Simulation summary

1. Ru_5 on Si(111) terminated with 1 ML CH3, counted as one CH3 per top Si atom, without surface reaction: rev-vdW-DF2 (remark: the same calculation in r2SCAN+rVV10 missed its lab check; may include a change of the surface itself; an atom lies within the surface; the lowest form lies wholly beneath the top layer; the two forms lie at unlike depths, so it's no preference of shape; the flat form isn't level) heaped or upright minus flat-lying energy difference 12.66 eV
2. magnesium cluster containing 2 atoms on alpha-cristobalite SiO2(101), single silanol density 4.9 per nm², without surface reaction: rev-vdW-DF2 (remark: the same calculation in r2SCAN+rVV10 missed its lab check; may include a change of the surface itself) heaped or upright minus flat-lying energy difference 0.09 eV